First-principles data

| compound | case | functional | remark | ΔVL on adsorption with respect to the adsorbate-free substrate [eV] |
|---|---|---|---|---|
| OH-terminated α-cristobalite SiO<sub>2</sub>(101) bearing 4.9 single Si–OH groups per square nanometer | adsorbed product of the step O-H* + W(NtBu)2(NMe2)2 → O-W(NtBu)2(NMe2)* + HNMe2, areal coverage of 0.61 per square nanometer | r2SCAN on r2SCAN+rVV10 geometries | the product may have lower forms | -0.60 |